First-principles data

| formula | symmetry | system | functional | remark | result | lab value |
|---|---|---|---|---|---|---|
| Nb2KRbO6 | No. 123 | - | DFT (PBEsol) | doubtful | hole eff. mass (directional harmonic avg.) 1.538 m₀ | - |
| TiZrN2 | No. 187 | -1.5% isotropic strain within the (0001) plane | DFT (r2SCAN) | - | V/N 10.6 Å^3/atom | - |
| indium metaphosphate (InP3O9) | No. 9 | - | PBE0@PBE | - | calculated minimum vertical band gap 7.066 eV | - |
| Zr4CoAu | I422 | - | DFT (PBEsol) | - | ΔHf -0.31 eV per atom | - |
| Hf2Li6O7 | No. 15 | +3% isotropic strain within the (001) plane | DFT (PBE) | - | conduction-band effective mass 0.83 m₀ | - |
| Co6MoTa | No. 123 | - | DFT (PBE) | doubtful | net magnetic moment μ 0.15 μB/atom | - |
| baddeleyite titanium dioxide | - | +1.6% isotropic strain within the (001) plane | hybrid DFT (HSE06) | - | calculated bandgap 3.67 eV | unstrained TiO2 (anatase, I41/amd): band gap = 3.3 eV |
| NbSiC2 | P-4m2 | - | DFT (r2SCAN) | - | ΔHf 0.15 eV per atom | - |
| gahnite (zinc aluminate) | - | - | r2SCAN+D3(BJ) | - | conduction-band effective mass 0.37 m₀ | - |
| HfVO4 | I-4m2 | started as F222 | DFT (LDA) | - | net magnetic moment μ 0.15 μB/atom | - |
| Ag5CrF8 | R-3m | - | PBE+U | - | ΔHf -1.72 eV per atom | - |
| Ta2WMo3C6 | Cm | - | DFT (PBEsol) | doubtful: it includes the strain energy of another functional's geometry | ΔHf -0.19 eV per atom | - |
| KNaFeF4 | Amm2 | - | PW91 | doubtful: it includes the strain energy of another functional's geometry | ΔHf -2.64 eV per atom | - |
| TaNb3As2Bi2 | Cm | - | DFT (PBE) | - | N(E) within ~0.2 eV of EF 0.303 states/eV per atom | - |
| Fe7Co | P-6m2 | at 4 GPa | r2SCAN+rVV10 | - | N(E) within ~0.2 eV of EF 1.186 states/eV per atom | - |
| TiZr2O6 | No. 164 | 6 GPa | DFT (PBE) | - | V/N 10.4 Å^3/atom | - |